DFT results

Task: estimate the r2SCAN+rVV10 result for Hg2Cd3Se4Te (space group Imm2) (remark: doubtful: the gap is so narrow that the bands may be crossed or inverted).
Answer: calculated bandgap 0.09 eV

Task: estimate the r2SCAN+SOC result for Cs2CuNiCl6 (space group P-3m1).
Answer: net spin moment 0.30 μ_B/atom

Q: What does N12 give for Ba2AuP (space group R3m)?
A: The ΔHf is -0.71 eV per atom.

Task: estimate the r2SCAN+D3(BJ) result for C6H6S4 (space group P2_1, no. 4).
Answer: cell volume per atom 12.7 Å3/atom